Simulation summary

r2SCAN-L run on Zr6RuSi2 (P-62m) finished: density of states within about 0.4 eV of the Fermi level = 1.035 states/eV per atom
r2SCAN+SOC run on NpO2 (Fm-3m) finished: magnetic moment = 1.0 μB/atom
AM05 run on triclinic Bi2 O5 Rb2 (P1) (remark: doubtful: a reported test of magnetic order or of stability may not show what is said of it) finished: formation energy = -1.2 eV/atom
HSE run on tetragonal Al1 In4 Sb5 (I-4m2), (100) face, 4.6 Å film finished: mean distance to the nearest neighbour = 2.743 Å, distance between the film's outermost nuclei = 3.202 Å, shortest distance between two atoms = 2.615 Å
r²SCAN run on Mo3Zn2N (P4132), O substituting for N, 1 in 4 finished: lattice constant a = 6.778 Å, mean distance from the doped site to its 6 nearest neighbours = 2.153 Å, change in volume per atom = 0.321 %
GGA-PBEsol run on monoclinic Se3 Ta2 (P21/m), (010) face, 5.0 Å film finished: theoretical smallest direct gap = 0.418 eV
r²SCAN run on rhombohedral Ba1 Ge2 Pd1 (R-3m), (11-20) face, 8.6 Å film finished: work function = 3.2 eV
GGA-PBEsol run on Rh8Ni6SnGe (Cmmm) finished: mean distance from Sn to its 12 nearest neighbours = 2.673 Å
HSE run on trigonal Ba3 Fe2 O9 Sn1 (P-3m1) finished: theoretical band gap = 0.0 eV
GGA-PBEsol run on orthorhombic As2 K2 Ti1 (Ibam), Nb incorporated on the Ti sublattice (NbTi), 1 in 6 finished: net spin moment of the cell = 0.998 μB, largest spin moment on one atom = 0.281 μB
r²SCAN run on CaTaNO2 (I4/mcm) finished: electron effective mass = 0.37 m_e
r2SCAN+SOC run on tetragonal Ir4 Ru5 (I4/mmm), (100) face, 16.1 Å film finished: work function = 4.5 eV